DFT results

Ga₃KRb (I4/mmm, no. 139) / r²SCAN / field gradient Vzz (Rb): -0.45 ×10²¹ V/m² / field gradient's asymmetry (Rb): 0.00 / quadrupole coupling size (Rb): 1.44 MHz / highest NQR line (Rb): 0.721 MHz / field gradient Vzz (K): 1.30 ×10²¹ V/m² / field gradient's asymmetry (K): 0.00
AgPd₈Te₂ (C2/m, no. 12) / r²SCAN / field gradient Vzz (Ag): -1.38 ×10²¹ V/m² / field gradient's asymmetry (Ag): 0.76 / field gradient Vzz (Te): -7.61 ×10²¹ V/m² / field gradient's asymmetry (Te): 0.84
CdNiZr (Cmcm, no. 63) / r²SCAN / field gradient Vzz (Zr): 3.13 ×10²¹ V/m² / field gradient's asymmetry (Zr): 0.12 / quadrupole coupling size (Zr): 13.3 MHz / highest NQR line (Zr): 3.98 MHz / field gradient Vzz (Ni): 6.61 ×10²¹ V/m² / field gradient's asymmetry (Ni): 0.03
Pt3Cd2Ga (R-3m) / r²SCAN / field gradient Vzz (Cd): -5.38 ×10²¹ V/m² / field gradient's asymmetry (Cd): 0.00 / field gradient Vzz (Ga): -12.5 ×10²¹ V/m² / field gradient's asymmetry (Ga): 0.00 / quadrupole coupling size (Ga): 51.8 MHz / highest NQR line (Ga): 25.9 MHz
Ba₂O₅Ti₂ (Imma, no. 74) / r2SCAN+U / field gradient Vzz (Ba): 5.26 ×10²¹ V/m² / field gradient's asymmetry (Ba): 0.14 / quadrupole coupling size (Ba): 30.0 MHz / highest NQR line (Ba): 15.1 MHz
C₁₂H₇Br₃O (P1̄, no. 2) / r2SCAN+rVV10 / field gradient Vzz (O): 18.2 ×10²¹ V/m² / field gradient's asymmetry (O): 0.90 / quadrupole coupling size (O): 11.3 MHz / highest NQR line (O): 3.03 MHz
Na4La3NpTe8 (R-3m) / r2SCAN+rVV10 / field gradient Vzz (La): 1.57 ×10²¹ V/m² / field gradient's asymmetry (La): 0.22 / quadrupole coupling size (La): 7.80 MHz / highest NQR line (La): 1.66 MHz
Br₂Ce₂O₁₇Te₇ (P2/c, no. 13) / r²SCAN / field gradient Vzz (Ce): 14.2 ×10²¹ V/m² / field gradient's asymmetry (Ce): 0.58 / field gradient Vzz (Br): -6.94 ×10²¹ V/m² / field gradient's asymmetry (Br): 0.99 / quadrupole coupling size (Br): 51.8 MHz / highest NQR line (Br): 29.9 MHz
Ir₂Mg₂Si (C2/c, no. 15) / r²SCAN / field gradient Vzz (Mg): 1.98 ×10²¹ V/m² / field gradient's asymmetry (Mg): 0.96 / quadrupole coupling size (Mg): 9.53 MHz / highest NQR line (Mg): 2.54 MHz / field gradient Vzz (Si): -6.28 ×10²¹ V/m² / field gradient's asymmetry (Si): 0.64
NiP₂Sr (Cmcm, no. 63) / r²SCAN / field gradient Vzz (Sr): -0.82 ×10²¹ V/m² / field gradient's asymmetry (Sr): 0.79 / quadrupole coupling size (Sr): 6.07 MHz / highest NQR line (Sr): 0.958 MHz / field gradient Vzz (Ni): -2.09 ×10²¹ V/m² / field gradient's asymmetry (Ni): 0.18
Cl₄H₄InN (I4₁/a, no. 88) / r2SCAN+rVV10 / field gradient Vzz (Cl): 16.5 ×10²¹ V/m² / field gradient's asymmetry (Cl): 0.10 / quadrupole coupling size (Cl): 32.6 MHz / highest NQR line (Cl): 16.3 MHz
B₂GeIr₅Mn₂ (P4/mbm, no. 127) / r²SCAN / field gradient Vzz (Mn): 1.87 ×10²¹ V/m² / field gradient's asymmetry (Mn): 0.92 / quadrupole coupling size (Mn): 15.0 MHz / highest NQR line (Mn): 4.01 MHz / field gradient Vzz (Ge): 8.73 ×10²¹ V/m² / field gradient's asymmetry (Ge): 0.00
FNp₂O₄ (C2/m, no. 12) / r2SCAN+U / field gradient Vzz (F): 8.63 ×10²¹ V/m² / field gradient's asymmetry (F): 0.18
Ag₂BiGeTe₄ (I4̄2m, no. 121) / r2SCAN+rVV10 / field gradient Vzz (Ge): -2.70 ×10²¹ V/m² / field gradient's asymmetry (Ge): 0.00 / quadrupole coupling size (Ge): 12.8 MHz / highest NQR line (Ge): 2.14 MHz / field gradient Vzz (Te): 42.5 ×10²¹ V/m² / field gradient's asymmetry (Te): 0.36
C₂Ga₂MoTi₃ (P3m1, no. 156) / r²SCAN / field gradient Vzz (Mo): -1.61 ×10²¹ V/m² / field gradient's asymmetry (Mo): 0.00 / quadrupole coupling size (Mo): 0.855 MHz / highest NQR line (Mo): 0.256 MHz
RbCeNiSe3 (Cmcm) / r2SCAN+rVV10 / field gradient Vzz (Rb): -1.45 ×10²¹ V/m² / field gradient's asymmetry (Rb): 0.99 / quadrupole coupling size (Rb): 4.69 MHz / highest NQR line (Rb): 2.70 MHz / field gradient Vzz (Ni): 15.7 ×10²¹ V/m² / field gradient's asymmetry (Ni): 0.67